DFT results

Calculations on an O atom (bonded to 1 In, 1 Ga and 2 Zn; to 2 In and 1 Zn without the defect; 2.60 Å from the defect) at interstitial H (charge -1; as a hydroxyl; nearest metals Ga at 2.4 Å, Ga at 2.5 Å, Zn at 2.5 Å, Ga at 2.6 Å and In at 2.7 Å) in melt-quenched amorphous InGaZnO4 (quench rate 3 K/ps) with r²SCAN (remark: not checked against measurements; a learned potential made the glass; metals trap two of the electrons, and in HSE06 such forms are almost never as stable as charge +1; includes a lasting rearrangement of the glass; without the cell's charged background, about 0.2 eV higher per unit of positive charge; with the core hole its sign may differ) yield an O 1s BE shift (initial state only) vs. mean O BE of the defect-free film of -0.49 eV and an O 1s binding energy shift in the initial-state approximation, relative to the same atom without the defect of -0.06 eV.